Calculated properties

Within PBE, rhombohedral Ag3CuI4 in #166 is found to have a formation energy of -0.20 eV per atom. ZnPbPAs in I212121 was studied in LDA, where its formation energy equals 0.07 eV per atom. Within SevenNet-0 (machine-learned potential), orthorhombic NbZr3O8 in #25 is found to have a formation energy of -3.07 eV per atom. Within PBE+D3(BJ), NbWSe4 in P-6m2 is found to have a formation energy of -0.69 eV per atom. Within r2SCAN, Pb2CrMoO8 in I-4m2 (remark: doubtful) is found to have a formation energy of -1.84 eV per atom. monoclinic Ni4SiGe3 in #6 was studied in PBEsol, where its formation energy equals -0.42 eV per atom. Hf2RuN3 in P-3m1 was studied in PBE, where its formation energy equals -1.00 eV per atom. Within rev-vdW-DF2, W2SeTe3 in Imm2 is found to have a formation energy of -0.16 eV per atom. Within PBE+D3(BJ), tetragonal KBiO2 in #99 is found to have a formation energy of -1.24 eV per atom. MgAg4Sn in F-43m was studied in SevenNet-0 (machine-learned potential), where its formation energy equals -0.05 eV per atom. monoclinic Dy8Fe5C12 in #12 was studied in PBE, where its formation energy equals -0.21 eV per atom. trigonal BaSrCaMgSi2O8 in #156 was studied in PBE, where its formation energy equals -2.98 eV per atom.